Simulation summary

* V_O near the a-SiO<sub>2</sub>/a-InGaZnO<sub>4</sub> interface, 0.3 Å from interface 1 in a-SiO<sub>2</sub>, coordinated by 1 In, 1 Si and 1 Zn: TASK (remark: one site in one model; shallow levels aren't counted; a nearby site is lower; a lower state of another sort isn't counted) preferred charge state for a Fermi level at the valence band top of amorphous InGaZnO<sub>4</sub> 2 e, stable charge state with the Fermi level at the conduction band minimum of a-InGaZnO<sub>4</sub> 0.00 e